DFT results

| compound | case | theory | bond order (Wiberg) of the Si–O linkage to the departing fragment | IAO charge on the central Si atom [e] | intrinsic atomic orbital (IAO) charge of the departing oxygen [e] |
|---|---|---|---|---|---|
| 3rd TS of Si-O scission in SiO<sub>2</sub> wet etching (etchant HF, water solvent, cluster model Si(OSiH<sub>3</sub>)(OH)<sub>2</sub>-OSiH<sub>3</sub>) | 4 further explicit waters, etchant at 1 mol/L, associative path; at this point: Si-O breaks | ωB97M-V/SMD//B3LYP-D4 | 0.26 | 1.94 | -0.86 |
| the third transition state in the aqueous cleavage of the Si-O bond of SiF2-O in the ring SiF2O(SiH2O)4 (a cluster model of SiO2) by water (helped by H3PO4) | 3 further explicit waters, etchant at 1 mol/L, associative path; at this point: Si-O breaks | ωB97M-V/SMD//B3LYP-D4 | 0.24 | 2.00 | -0.87 |
| the fifth transition state in the aqueous cleavage of the Si-O bond of SiF3-OSiH3 (a cluster model of SiO2) by NH2O⁻ | 3 further explicit waters, etchant at 1 mol/L, associative path; at this point: Si-O breaks and H transfer | ωB97M-V/SMD//B3LYP-D4 | 0.15 | 1.96 | -0.91 |
| the second transition state in the aqueous cleavage of the Si-O bond of Si(OH)2-O in the ring Si(OH)2O(SiH2O)3 (a cluster model of SiO2) by water | 3 further explicit waters, in pure water, associative path; at this point: 2 H transfers | ωB97M-V/SMD//B3LYP-D4 | 0.62 | 1.87 | -1.01 |